Computed values

r2SCAN meta-GGA run on Ni2GaSeS2 (P1) finished: root-mean-square displacement of nickel atoms along a at 298 K = 0.108 Å, rms vibrational amplitude of Ni in the b direction at 298 K = 0.106 Å, rms vibrational amplitude of nickel in the c direction at 298 K = 0.109 Å, root-mean-square displacement of gallium atoms along a at 298 K = 0.097 Å, rms vibrational amplitude of Ga in the b direction at 298 K = 0.099 Å, rms vibrational amplitude of gallium in the c direction at 298 K = 0.102 Å
r²SCAN+rVV10 run on Ba4SrTe5 (R-3m) finished: rms vibrational amplitude of barium in the c direction at 298 K = 0.112 Å, rms thermal displacement of Ba atoms normal to the c axis at 298 K = 0.109 Å, rms vibrational amplitude of strontium in the c direction at 298 K = 0.112 Å, rms thermal displacement of Sr atoms normal to the c axis at 298 K = 0.113 Å, rms vibrational amplitude of tellurium in the c direction at 298 K = 0.111 Å, rms thermal displacement of Te atoms normal to the c axis at 298 K = 0.110 Å
r2SCAN meta-GGA run on Al4GeO8 (C2/m) finished: root-mean-square displacement of aluminum atoms along a at 298 K = 0.059 Å, rms vibrational amplitude of Al in the b direction at 298 K = 0.054 Å, rms vibrational amplitude of aluminum in the c direction at 298 K = 0.058 Å, root-mean-square displacement of germanium atoms along a at 298 K = 0.062 Å, rms vibrational amplitude of Ge in the b direction at 298 K = 0.049 Å, rms vibrational amplitude of germanium in the c direction at 298 K = 0.053 Å
r²SCAN+rVV10 run on MgHgTe2 (P3m1) finished: rms vibrational amplitude of magnesium in the c direction at 298 K = 0.153 Å, rms thermal displacement of Mg atoms normal to the c axis at 298 K = 0.151 Å, rms vibrational amplitude of mercury in the c direction at 298 K = 0.192 Å, rms thermal displacement of Hg atoms normal to the c axis at 298 K = 0.198 Å, rms vibrational amplitude of tellurium in the c direction at 298 K = 0.142 Å, rms thermal displacement of Te atoms normal to the c axis at 298 K = 0.147 Å
r2SCAN meta-GGA run on Ba3Ga2N4 (Pnna) finished: root-mean-square displacement of barium atoms along a at 298 K = 0.100 Å, rms vibrational amplitude of Ba in the b direction at 298 K = 0.109 Å, rms vibrational amplitude of barium in the c direction at 298 K = 0.101 Å, root-mean-square displacement of gallium atoms along a at 298 K = 0.082 Å, rms vibrational amplitude of Ga in the b direction at 298 K = 0.074 Å, rms vibrational amplitude of gallium in the c direction at 298 K = 0.084 Å
r2SCAN meta-GGA run on ordered Hf0.5Zr0.5O2 (I4_1/a) finished: rms vibrational amplitude of hafnium in the c direction at 298 K = 0.069 Å, rms thermal displacement of Hf atoms normal to the c axis at 298 K = 0.067 Å, rms vibrational amplitude of zirconium in the c direction at 298 K = 0.065 Å, rms thermal displacement of Zr atoms normal to the c axis at 298 K = 0.067 Å, rms vibrational amplitude of oxygen in the c direction at 298 K = 0.073 Å, rms thermal displacement of O atoms normal to the c axis at 298 K = 0.088 Å
r2SCAN meta-GGA run on Nb10Si6C (P-31m) finished: rms vibrational amplitude of niobium in the c direction at 298 K = 0.058 Å, rms thermal displacement of Nb atoms normal to the c axis at 298 K = 0.055 Å, rms vibrational amplitude of silicon in the c direction at 298 K = 0.081 Å, rms thermal displacement of Si atoms normal to the c axis at 298 K = 0.058 Å, rms vibrational amplitude of carbon in the c direction at 298 K = 0.067 Å, rms thermal displacement of C atoms normal to the c axis at 298 K = 0.063 Å
r²SCAN+rVV10 run on K3ScP2 (Ibam) finished: root-mean-square displacement of phosphorus atoms along a at 298 K = 0.126 Å, rms vibrational amplitude of P in the b direction at 298 K = 0.129 Å, rms vibrational amplitude of phosphorus in the c direction at 298 K = 0.117 Å